Calculated properties

4H-carborundum, complex of an oxygen interstitial defect and interstitial carbon, 4H polytype, charge state +1, point group Cs by PBEsol at r²SCAN's lattice -> mean distance from C to 2 C neighbours (for the defect's C) 1.450 Å, bond length O-C (at the defect) 1.458 Å